Simulation summary

With r2SCAN+rVV10 with HSE06 band edges, we obtain for trigonal Ge3N4(10-10)/monoclinic ZrO2(111) a valence offset (film less substrate) of 1.85 eV and a conduction offset (film less substrate) of 0.475 eV.

Calculations on Pca21 ZrO2(100) on I4/mcm Ba3SiO5(001) with r2SCAN+rVV10 with HSE06 band edges yield a valence offset (film less substrate) of -2.23 eV and a conduction offset (film less substrate) of -1.67 eV.

Calculations on tetragonal SrTiN2(001)/hexagonal MoSe2(0001) with r2SCAN+rVV10 with HSE06 band edges yield a valence offset (film less substrate) of 0.549 eV and a conduction offset (film less substrate) of 1.06 eV.

Calculations on cubic Ge(110)/cubic BaZrO3(100), coincidence cell 4 with r2SCAN+rVV10 with HSE06 band edges yield a valence offset (film less substrate) of 2.79 eV and a conduction offset (film less substrate) of -1.22 eV.